Simulation summary

Task: estimate the r2SCAN result for Co substituting for Ru at the Σ9 (221)[1-10] symmetric tilt grain boundary in CsCl-type RuAl (1.25 solute atoms per nm²) (remark: not checked against measurements; the functionals disagree on the sign).
Answer: segregation energy from the same sort of site in bulk RuAl (negative if bound) (most stable site) -0.18 eV